DFT results

[DFT-PBEsol] RbIn₂TiCl₆ (space group No. 146), +1.5% equibiaxial strain in (0001): magnetic moment = 0.10 μB/atom
[DFT-HSE06] stannite-type CuMn₂InSe₄ (space group No. 121), ε_[110] = -0.5%, uniaxial: magnetic moment = 0.00 μB/atom
[DFT-r2SCAN] LaCo₂GeSb (space group No. 129), lattice parameters set to LaAg₂GeSb values: magnetic moment = 0.79 μB/atom
[HSEsol] RhNi₃ (space group No. 59) (remark: doubtful: the cell isn't fully relaxed): magnetic moment = 0.93 μB/atom
[DFT-PBEsol] Lu₃Co₂Zn (space group No. 123): magnetic moment = 0.09 μB/atom
[DFT (LDA)] SrCrFeP₂ (space group No. 119) (remark: doubtful: it relaxed to a cell whose proportions differ from the given one's by over 8%): magnetic moment = 0.38 μB/atom
[optB88-vdW] NiMn₂TiO₆ (space group No. 146): magnetic moment = 0.60 μB/atom
[AM05] rutile VO₂ (space group No. 136), +2.25% shear, axes [110] and [001]: magnetic moment = 0.33 μB/atom
[DFT-PBEsol] PdAu2Fe4 (space group Cmmm): magnetic moment = 1.60 μB/atom
[mBEEF] Hf₂TaV₃C₄ (space group No. 164), lattice parameters set to Ti₂TaV₃C₄ values: magnetic moment = 0.25 μB/atom
[SOGGA11] NaTlRuF₆ (space group No. 216): magnetic moment = 0.22 μB/atom
[DFT-r2SCAN] ordered GdNi₄Si₀.₅Ge₀.₅ (space group No. 71): magnetic moment = 1.18 μB/atom
[WC] FeNiSb (space group No. 189) (remark: not the ground state): magnetic moment = 0.68 μB/atom [expt.: FeNiSb (C1_b half-Heusler, F-43m): saturation moment per atom 0.787 μB]
[MS1] Na₂AuCoO₄ (space group No. 6), +2% equibiaxial strain in (100): magnetic moment = 0.00 μB/atom
[rev-vdW-DF2] ordered VPtSe₂.₅Te₁.₅ (space group No. 156), FM: magnetic moment = 0.22 μB/atom
[DFT-PBEsol] Pd₂Fe₂Co₃ (space group No. 160): magnetic moment = 1.57 μB/atom
[DFT-HSE06] NaLi₂CrF₆ (space group No. 148), lattice parameters set to NaLi₂MoF₆ values: magnetic moment = 0.30 μB/atom
[MS1] orthorhombic MnCoSi, +2% equibiaxial strain in (001): magnetic moment = 1.28 μB/atom
[DFT-HSE06] MnAgIn₂Te₄ (space group No. 121): magnetic moment = 0.57 μB/atom
[DFT-PBEsol] AgCoI₄ (space group No. 5): magnetic moment = 0.00 μB/atom
[DFT-HSE06] TiMnIrRu (space group No. 129): magnetic moment = 1.07 μB/atom
[DFT-HSE06] Hf₂FeN (space group No. 166): magnetic moment = 0.39 μB/atom
[DFT-PBEsol] NpCr₂Ge₂ (space group No. 139): magnetic moment = 0.75 μB/atom
[DFT-HSE06] KRhF₆ (space group No. 148), +2% equibiaxial strain in (10-10): magnetic moment = 0.25 μB/atom